Calculated properties

## reduced-density amorphous InGaZnO4 (ρ = 5.24 g cm⁻³), O atom (bonded to 3 In and 1 Zn; to 2 In and 1 Zn without the defect; 3.46 Å from the defect) at an O vacancy holding one H (charge -1; as H on metal; the missing O was bonded to 2 In, 1 Ga and 1 Zn; nearest metals Zn at 1.8 Å, Ga at 1.9 Å, In at 2.0 Å, In at 2.6 Å and In at 3.8 Å)
HSE06 on r²SCAN geometries results
remark: such values missed their lab check; a learned potential made the glass; it may ionize in a larger cell; metals trap two of the electrons, and in HSE06 such forms are almost never as stable as charge +1
¹⁷O C_Q: 2.38 MHz

## amorphous In-Ga-Zn oxide (In:Ga:Zn = 10:1:1), O atom (bonded to 2 In and 1 Ga; 1.96 Å from the defect) at interstitial H (charge -1; as a hydroxyl; nearest metals In at 2.6 Å, Ga at 2.7 Å, In at 2.7 Å, In at 3.1 Å and Zn at 3.2 Å)
LAK on r²SCAN geometries results
remark: such values missed their lab check; a learned potential made the glass; metals trap two of the electrons, and in HSE06 such forms are almost never as stable as charge +1; includes a lasting rearrangement of the glass
¹⁷O C_Q: 3.16 MHz

## In-Ga-O in the amorphous phase (In:Ga at. ratio 1:1), O atom (bonded to 1 In and 2 Ga; to 3 Ga without the defect; 3.03 Å from the defect) at interstitial H (charge +1; as a hydroxyl; nearest metals Ga at 2.4 Å, In at 2.7 Å, In at 2.8 Å, Ga at 3.1 Å and Ga at 3.3 Å)
r²SCAN results
remark: such values missed their lab check; a learned potential made the glass
¹⁷O C_Q: 3.23 MHz
electric field gradient asymmetry parameter: 0.58

## amorphous oxide with a metal composition of In:Ga:Zn = 1:3:2, O atom (bonded to 1 In, 1 Ga and 1 Zn; to 1 In, 1 Ga and 2 Zn without the defect; 3.18 Å from the defect) at an O vacancy (charge 0; the missing O was bonded to 2 In and 1 Ga; nearest metals Ga at 1.6 Å, In at 1.7 Å, In at 2.2 Å, Zn at 2.7 Å and Ga at 2.7 Å)
LAK on r²SCAN geometries results
remark: such values missed their lab check; a learned potential made the glass
¹⁷O C_Q: 4.34 MHz

## amorphous oxide with a metal composition of In:Ga:Zn = 4:2:3, O atom (bonded to 1 In, 1 Ga and 1 Zn; to 2 In, 1 Ga and 1 Zn without the defect; 3.30 Å from the defect) at interstitial H (charge -1; as a hydroxyl; nearest metals In at 2.6 Å, In at 2.7 Å, In at 2.8 Å, In at 2.8 Å and Zn at 3.1 Å)
LAK on r²SCAN geometries results
remark: such values missed their lab check; a learned potential made the glass; it may ionize in a larger cell; metals trap two of the electrons, and in HSE06 such forms are almost never as stable as charge +1; includes a lasting rearrangement of the glass
¹⁷O C_Q: 4.35 MHz